Formula  Space group  Theory  Result
rhombohedral Pt3NiAs8  R-3  SevenNet-l3i5 (machine-learned potential)  transverse sound velocity v_t of the polycrystalline aggregate 2.200 km s⁻¹; elastic-constant Debye temperature T_D 280.5 K
tetragonal Al4CuRh5  P4/mmm  PBEsol  frequency of the lowest Γ-point optical mode (negative values denote imaginary frequencies) 75.97 cm⁻¹; basal-plane resistivity due to electron-phonon scattering at room temperature 7.860 μΩ cm; phonon-induced electrical resistivity in the c direction at room temperature 10.89 μΩ cm; EPC constant λ 0.135; conduction-electron mean free path at room temperature 25.39 nm